Q: What does rigid-ion Morse (force field) give for Sr2TiSnO6 (P4/mmm) (+1.12% shear strain between [001] and [100])?
A: The energy relative to the unstrained cell is 0.519 meV/atom and the shear stress is 1.162 GPa.

Q: What does DFT-PBEsol give for Ga3O4 (Fd-3m)?
A: The density of states within about 0.4 eV of the Fermi level is 0.208 states/eV per atom.

Task: estimate the r²SCAN+rVV10 result for CaCu5-type LaCo5 (+2% isotropic strain within the (0001) plane).
Answer: net magnetic moment 1.32 μB per atom
In the lab, unstrained LaCo5 (P6/mmm) shows a saturation moment per atom of 1.22 μB.

Q: What does PET-OMat-S (machine-learned potential) give for PbCdS2 (R3m)?
A: The volume is 30.6 Å³ per atom.

Task: estimate the DFT-PBE result for HfVO4 (Pmc21).
Answer: net magnetic moment 0.17 μB per atom

Q: What does DFT-PBEsol give for RhCoAl2 (P4/mmm) (+1.5% uniaxial strain along [100], other dimensions held)?
A: The density of states within about 0.2 eV of the Fermi level is 0.398 states/eV per atom and the mean Fermi velocity is 3.645 10⁵ m/s.

Q: What does DFT-r2SCAN give for Cs2Tl2Br3Cl3 (Fmm2) (uniaxial strain ε = -1.6% along [010])?
A: The hole mass (harmonic mean over directions) is 0.481 m_e, the energy relative to the unstrained cell is 1.177 meV/atom and the uniaxial stress, positive in tension is -0.577 GPa.

Task: estimate the revPBE+D3 result for SnGeO4 (I41md).
Answer: hole mass (harmonic mean over directions) 1.447 m_e

Task: estimate the DFT-PBE result for LaGaSc2O6 (R3) (-2.4% isotropic strain within the (10-10) plane).
Answer: hole mass (harmonic mean over directions) 1.877 m_e, energy relative to the unstrained cell 10.80 meV/atom and mean in-plane stress, positive in tension -6.008 GPa

Q: What does DFT-PBE give for CoFeN2 (P-4m2) (+2.4% isotropic strain within the (001) plane)?
A: The density of states within about 0.2 eV of the Fermi level is 0.673 states/eV per atom, the mean Fermi velocity is 3.283 10⁵ m/s, the energy relative to the unstrained cell is 9.403 meV/atom and the mean in-plane stress, positive in tension is 6.172 GPa.

Task: estimate the MACE-MPA-0 (machine-learned potential) result for SnSiGe2 (P63mc) (-0.8% biaxial strain in the (0001) plane).
Answer: energy relative to the unstrained cell 1.282 meV/atom and mean in-plane stress, positive in tension -1.016 GPa

Q: What does DFT-PBE give for a 2D slab of HfSSe?
A: The formation energy is -1.46 eV per atom.

Q: What does DFT-PBEsol give for PtIrNi2Si4 (Pm)?
A: The mean distance from the Ir site to its 10 nearest neighbours is 2.590 Å.

Task: estimate the LAK result for VPtS4 (P2/m).
Answer: net magnetic moment 0.18 μB per atom

Task: estimate the r²SCAN+D3(BJ) result for a 2D slab of Ge3Si3P4As2 (in-plane εxx = εyy = +2%) (remark: doubtful).
Answer: electron affinity 4.00 eV

Task: estimate the DFT (LDA) result for TiTaNb2N4 (P3m1).
Answer: computed band gap 0.00 eV

Q: What does DFT-PBEsol give for PdFe (P-6m2) (remark: doubtful)?
A: The formation energy is 0.03 eV per atom.

Task: estimate the vdW-DF2 result for Mg2SSe (P-4m2) (+0.5% uniaxial strain along [110]).
Answer: volume 26.3 Å³ per atom

Q: What does PET-OMAD-S (machine-learned potential) give for Mo3Ag (P2/m)?
A: The shear modulus (Hill average) is 66.64 GPa, the Young's modulus (Hill average) is 181.6 GPa, the Poisson's ratio (Hill average) is 0.362, the longitudinal speed of sound in a polycrystal is 5.410 km/s, the transverse speed of sound in a polycrystal is 2.513 km/s and the elastic Debye temperature is 337.4 K.

Q: What does PET-MAD-S 1.6+D3(BJ) (machine-learned potential) give for Al4PAs3 (Pmm2) (+0.75% isotropic strain within the (001) plane)?
A: The energy relative to the unstrained cell is 0.841 meV/atom and the mean in-plane stress, positive in tension is 0.812 GPa.

Task: estimate the DFT-PBEsol result for NbVNi6 (C2/m) (+1% uniaxial strain along [001]).
Answer: volume 11.4 Å³ per atom

Task: estimate the DFT-r2SCAN result for Cu4VNi3O8 (R-3m).
Answer: net magnetic moment 0.31 μB per atom

Task: estimate the MACE-MPA-0 (machine-learned potential) result for cubic titanium carbide (7.5 GPa) (remark: without LO-TO splitting).
Answer: highest zone-center phonon frequency 489 cm⁻¹

Q: What does DFT-PBEsol give for BaLaBiCl8 (C2) (uniaxial strain ε = +1% along [010])?
A: The volume is 25.8 Å³ per atom.

Task: estimate the DFT-PBEsol result for CoNi (P4/mmm) (+0.75% isotropic strain within the (001) plane).
Answer: strain normal to the (001) plane -0.872 %

Q: What does DFT-PBEsol give for NiAl7 (P-6m2) (+0.75% isotropic strain within the (0001) plane)?
A: The density of states within about 0.2 eV of the Fermi level is 0.393 states/eV per atom, the energy relative to the unstrained cell is 0.895 meV/atom and the mean in-plane stress, positive in tension is 1.333 GPa.

Q: What does revPBE+D3(BJ) give for AgCu2Al3O6 (C2/m) (-1.5% biaxial strain in the (001) plane, other dimensions held)?
A: The hole mass (harmonic mean over directions) is 1.391 m_e.

Task: estimate the DFT-PBEsol result for Cd2GaTaBi4 (Pmm2).
Answer: volume 34.5 Å³ per atom

Task: estimate the DFT-PBE result for Nb6SiC2N3 (Amm2) (uniaxial strain ε = +1.6% along [001]).
Answer: density of states within about 0.4 eV of the Fermi level 0.518 states/eV per atom, energy relative to the unstrained cell 2.150 meV/atom and uniaxial stress, positive in tension 3.615 GPa

Task: estimate the PBE+D3(BJ) result for InGaSe2 (P3m1) (+0.75% isotropic strain within the (0001) plane).
Answer: computed smallest direct gap 0.318 eV

Q: What does DFT-PBEsol give for LaCoCuSi2 (I-4m2)?
A: The net magnetic moment is 0.12 μB per atom.

Q: What does HSE06@PBE give for wurtzite GaN (P63mc) (at 8 GPa)?
A: The computed smallest direct gap is 3.530 eV.
In the lab, GaN (2H, P63mc) at ambient pressure shows a band gap of 3.44 eV (direct).